Calculated properties

orthorhombic GdScO3
functional: r2SCAN
heat of formation: -3.8 eV per atom

KMo2As2 (I4/mmm), spin polarization neglected
functional: r²SCAN+rVV10
heat of formation: -0.4 eV per atom

TlHfSe2 (R-3m)
functional: r²SCAN+rVV10
heat of formation: -1.1 eV per atom

La8Sb7 (Fm-3m)
functional: r2SCAN
heat of formation: -1.4 eV per atom